First-principles data

crystal  symmetry  case  theory  remark  result
KZr(HPO$_{4}$)(PO$_{4}$)  P2/c  chlorine atom occupying an oxygen lattice site (Cl$_{\mathrm{O}}$), Wyckoff position 4g (0.25, 0.29, 0.21)  DFT-HSE06  -  transition level above valence band (+1/-1) 4.51 eV; transition level below conduction band (+1/-1) 1.67 eV
C-type Sc$_{2}$O$_{3}$  -  magnesium–magnesium complex (Mg$_{\mathrm{Sc}}$–Mg$_{\mathrm{Sc}}$)  DFT-HSE06  the host may rearrange around Mg_Sc–Mg_Sc(+1)  transition level above valence band (+1/0) 0.68 eV; transition level below conduction band (+1/0) 5.01 eV
Ge$_{2}$ON$_{2}$  Cmc2$_{1}$  oxygen self-interstitial (O$_{\mathrm{i}}$)  r2SCAN with HSE06 band edges  further charges may be stable  transition level above valence band (0/-2) 2.69 eV; transition level below conduction band (0/-2) 1.74 eV
Mg$_{2}$Cd$_{3}$TeS$_{4}$  I$\bar{4}$m2  tellurium vacancy defect (v$_{\mathrm{Te}}$)  r2SCAN+rVV10 with HSE06 band edges  -  transition level above valence band (+2/0) 0.42 eV; transition level below conduction band (+2/0) 1.35 eV; transition level above valence band (0/-1) 1.07 eV; transition level below conduction band (0/-1) 0.70 eV; transition level above valence band (-1/-2) 1.47 eV; transition level below conduction band (-1/-2) 0.30 eV
15R-ZnS  -  zinc-on-sulfur antisite defect (Zn$_{\mathrm{S}}$), 3a (0, 0, 0.32)  r2SCAN with HSE06 band edges  further charges may be stable  transition level above valence band (-1/-2) 3.22 eV; transition level below conduction band (-1/-2) 0.20 eV
CaTiSiO5  C2/c  O vacancy, site 4e at 0 0.07 0.25  r2SCAN with HSE06 band edges  further charges may be stable  transition level above valence band (+2/+1) 3.82 eV; transition level below conduction band (+2/+1) 0.87 eV
Mg3Al2Si3O12  Ia-3d  Mg vacancy  DFT-HSE06  further charges may be stable  transition level above valence band (+2/0) 0.33 eV; transition level below conduction band (+2/0) 6.72 eV; transition level above valence band (0/-2) 1.48 eV; transition level below conduction band (0/-2) 5.57 eV
GeAs2O4  P21/c  interstitial As  r2SCAN with HSE06 band edges  further charges may be stable  transition level above valence band (0/-1) 1.54 eV; transition level below conduction band (0/-1) 2.44 eV; transition level above valence band (-1/-3) 2.72 eV; transition level below conduction band (-1/-3) 1.26 eV
RbGe3As3  Pnma  S on As's site, site 4c at 0.12 0.25 0.42  DFT-HSE06  -  transition level above valence band (+1/-1) 0.85 eV; transition level below conduction band (+1/-1) 0.37 eV
diamond cubic Si  Fd-3m  Zn on Si's site next to interstitial Na  DFT-r2SCAN  -  transition level above valence band (0/-1) 0.14 eV
Al$_{2}$SbAs  P$\bar{4}$m2  aluminum vacancy defect (v$_{\mathrm{Al}}$)  r2SCAN+rVV10 with HSE06 band edges  further charges may be stable  transition level above valence band (+1/0) 0.12 eV; transition level below conduction band (+1/0) 1.21 eV; transition level above valence band (0/-1) 0.36 eV; transition level below conduction band (0/-1) 0.97 eV; transition level above valence band (-1/-2) 0.98 eV; transition level below conduction band (-1/-2) 0.35 eV
Ca$_{2}$B$_{6}$O$_{11}$  P2$_{1}$/c  carbon atom occupying an oxygen lattice site (C$_{\mathrm{O}}$), 4e site (0.11, 0.64, 0.03)  DFT-HSE06  further charges may be stable  transition level above valence band (+4/+2) 1.04 eV; transition level below conduction band (+4/+2) 6.48 eV; transition level above valence band (+2/+1) 2.40 eV; transition level below conduction band (+2/+1) 5.12 eV; transition level above valence band (+1/0) 2.85 eV; transition level below conduction band (+1/0) 4.67 eV
2H-WS2  P63/mmc  O on S's site next to a vacancy of S  DFT-HSE06  -  transition level above valence band (0/-1) 1.08 eV; transition level below conduction band (0/-1) 0.43 eV
Cu$_{2}$BeSiS$_{4}$  I$\bar{4}$2m  silicon-on-beryllium antisite defect (Si$_{\mathrm{Be}}$)  DFT-HSE06  further charges may be stable  transition level above valence band (+2/+1) 0.89 eV; transition level below conduction band (+2/+1) 1.82 eV; transition level above valence band (+1/0) 1.22 eV; transition level below conduction band (+1/0) 1.49 eV; transition level above valence band (0/-2) 1.98 eV; transition level below conduction band (0/-2) 0.73 eV
monoclinic Y<sub>3</sub>ONS<sub>2</sub>  C2/m, #12  Mn replacing Y, site 4i at 0.39 0 0.06  r2SCAN with HSE06 band edges  -  transition level above valence band (+2/+1) 0.82 eV; transition level below conduction band (+2/+1) 2.41 eV; transition level above valence band (+1/0) 1.06 eV; transition level below conduction band (+1/0) 2.18 eV; transition level above valence band (0/-1) 1.79 eV; transition level below conduction band (0/-1) 1.45 eV
SrMg$_{2}$S$_{3}$  P$\bar{3}$m1  sulfur self-interstitial (S$_{\mathrm{i}}$)  r2SCAN with HSE06 band edges  -  transition level above valence band (+2/+1) 0.06 eV; transition level below conduction band (+2/+1) 3.47 eV; transition level above valence band (+1/0) 0.55 eV; transition level below conduction band (+1/0) 2.99 eV
ZnInGeAs3  Cm  O on As's site, site 2a at 0.83 0 0.6  DFT-HSE06  -  transition level above valence band (+1/0) 0.30 eV; transition level below conduction band (+1/0) 0.00 eV
BaMgO$_{2}$  P4/nmm  lithium atom occupying a magnesium lattice site (Li$_{\mathrm{Mg}}$)  DFT-HSE06  further charges may be stable  transition level above valence band (+1/0) 0.27 eV; transition level below conduction band (+1/0) 3.91 eV; transition level above valence band (0/-1) 0.78 eV; transition level below conduction band (0/-1) 3.41 eV
HfZrO$_{4}$  P$\bar{1}$  aluminum atom occupying a hafnium lattice site (Al$_{\mathrm{Hf}}$)  r2SCAN with HSE06 band edges  -  transition level above valence band (0/-1) 1.09 eV; transition level below conduction band (0/-1) 4.29 eV
Bi$_{2}$Si$_{3}$O$_{9}$  P6$_{3}$/m  lead atom occupying a bismuth lattice site (Pb$_{\mathrm{Bi}}$)  r2SCAN with HSE06 band edges  -  transition level above valence band (0/-1) 1.39 eV; transition level below conduction band (0/-1) 3.70 eV
Hf$_{2}$N$_{2}$S  Immm  hafnium vacancy defect (v$_{\mathrm{Hf}}$)  DFT-HSE06  -  transition level above valence band (+2/-4) 1.22 eV; transition level below conduction band (+2/-4) 1.98 eV
MgZn3Se4  P-43m  Mg vacancy  r2SCAN with HSE06 band edges  further charges may be stable  transition level above valence band (-1/-2) 1.27 eV; transition level below conduction band (-1/-2) 1.36 eV
Zn$_{2}$GaO$_{2}$N  Cmc2$_{1}$  nitrogen vacancy defect (v$_{\mathrm{N}}$)  DFT-HSE06  -  transition level above valence band (+3/+1) 0.67 eV; transition level below conduction band (+3/+1) 1.97 eV
NaPrO$_{2}$  I4$_{1}$/amd  magnesium atom occupying a praseodymium lattice site (Mg$_{\mathrm{Pr}}$)  DFT-HSE06  4f levels left out  transition level above valence band (+2/+1) 0.37 eV; transition level below conduction band (+2/+1) 4.37 eV; transition level above valence band (+1/-1) 1.04 eV; transition level below conduction band (+1/-1) 3.70 eV
wurtzite AlN  P63mc  S on N's site next to Zr on Al's site  DFT-HSE06  -  transition level above valence band (+2/+1) 3.47 eV; transition level below conduction band (+2/+1) 2.13 eV; transition level above valence band (+1/0) 4.36 eV; transition level below conduction band (+1/0) 1.24 eV; transition level above valence band (0/-1) 5.54 eV; transition level below conduction band (0/-1) 0.06 eV
rock-salt PbSe  -  nitrogen atom occupying a selenium lattice site (N$_{\mathrm{Se}}$)  DFT-HSE06  -  transition level above valence band (0/-1) 0.00 eV; transition level below conduction band (0/-1) 0.72 eV
BiInTeS$_{2}$  P2$_{1}$/m  nitrogen atom occupying a sulfur lattice site (N$_{\mathrm{S}}$), 2e site (0.95, 0.25, 0.12)  r2SCAN+rVV10 with HSE06 band edges  -  transition level above valence band (+1/0) 0.12 eV; transition level below conduction band (+1/0) 1.49 eV; transition level above valence band (0/-1) 0.14 eV; transition level below conduction band (0/-1) 1.47 eV
corundum (Al$_{2}$O$_{3}$)  -  titanium–germanium complex (Ti$_{\mathrm{Al}}$–Ge$_{\mathrm{Al}}$)  DFT-r2SCAN  -  transition level above valence band (+2/+1) 3.15 eV; transition level above valence band (+1/-1) 4.73 eV; transition level above valence band (-1/-2) 5.98 eV
BiB$_{2}$O$_{4}$F  P3$_{2}$  beryllium atom occupying a boron lattice site (Be$_{\mathrm{B}}$), 3a (0.02, 0.4, 0.45)  r2SCAN with HSE06 band edges  further charges may be stable  transition level above valence band (0/-1) 1.25 eV; transition level below conduction band (0/-1) 4.70 eV
CsCdBr3  P63/mmc  Cs on Cd's site  DFT-HSE06  further charges may be stable  transition level above valence band (0/-1) 0.63 eV; transition level below conduction band (0/-1) 3.49 eV
CH$_{10}$AlFN$_{2}$O$_{6}$P$_{2}$  Cmcm  sulfur atom occupying a fluorine lattice site (S$_{\mathrm{F}}$)  DFT-HSE06  -  transition level above valence band (+3/+2) 0.68 eV; transition level below conduction band (+3/+2) 6.66 eV; transition level above valence band (+2/+1) 1.15 eV; transition level below conduction band (+2/+1) 6.19 eV; transition level above valence band (+1/0) 2.14 eV; transition level below conduction band (+1/0) 5.20 eV
baddeleyite-type HfO$_{2}$  -  yttrium atom occupying a hafnium lattice site (Y$_{\mathrm{Hf}}$)  DFT-HSE06  -  transition level above valence band (0/-1) 0.47 eV; transition level below conduction band (0/-1) 5.22 eV